porous OSG low-k dielectric (SiCOH) with Si:CH3 = 3:2 (represented by Si27C18O45H54), reaction Si-CH3 + HCl → Si-Cl + CH4 of one molecule with one Si-CH3 bond, attack on Si bonded to 3 O and 1 C, cleaving one 1.84 Å bond to C that carries 3 H and 1 Si, at 110°, 111° and 111° to that bond, site chosen for low product energy | r2SCAN on r2SCAN+rVV10 geometries (remark: not checked against measurements; the glass is a bond-switching model) | encounter complex energy relative to the infinitely separated molecule and glass -0.25 eV
borophosphosilicate glass with three B and two P to 14 Si (modelled as Si28B6P4O75), reaction P-O + H2 → P-H + H-O of one molecule with one P-O bond, at one 1.58 Å bond picked for a low transition state, with the attacked P bonded to 4 O, and the leaving O to 1 P and 1 Si at an angle of 122° to the bond | rev-vdW-DF2 on r2SCAN+rVV10 geometries (remark: not checked against measurements; the glass is a bond-switching model) | encounter complex energy relative to the infinitely separated molecule and glass -0.04 eV
amorphous SiCN:H dielectric whose H atomic fraction is 39% (represented by Si36N22C28H54), reaction Si-N + CH3OH → Si-OCH3 + H-N of one molecule with one Si-N bond, attack at Si bearing 2 N and 2 C, one 1.72 Å bond chosen as representative, leaving N attached to 3 Si with its other bonds 113° and 121° from it | r2SCAN on r2SCAN+rVV10 geometries (remark: not checked against measurements; the glass is a bond-switching model) | encounter complex energy relative to the infinitely separated molecule and glass -0.28 eV
amorphous hydrogenated silicon carbide (a-SiC:H) containing 42 at.% hydrogen (Si40C44H60 model), reaction Si-Si + H2 → Si-H + H-Si of one molecule with one Si-Si bond, at one 2.29 Å bond picked for a low transition state, with the attacked Si bonded to 2 C and 2 Si, and the leaving Si to 1 H, 2 C and 1 Si at angles of 94°, 107° and 116° to the bond | rev-vdW-DF2 on r2SCAN+rVV10 geometries (remark: not checked against measurements; the glass is a bond-switching model) | encounter complex energy relative to the infinitely separated molecule and glass 0.15 eV
H-free amorphous silicon oxycarbide with 9 at.% C (Si42C10O64 model), reaction Si-C + H2 → Si-H + H-C of one molecule with one Si-C bond, r(Si–C) = 2.05 Å, one bond selected for low E_TS, attacked Si CN = 2 (O) + 2 (C), leaving C CN = 4 (Si), θ(Si–C–Si) = 100°/101°/113° to this bond | PBE0-D3(BJ) on r2SCAN+rVV10 geometries (remark: not checked against measurements; the glass is a bond-switching model) | encounter complex energy relative to the infinitely separated molecule and glass -0.14 eV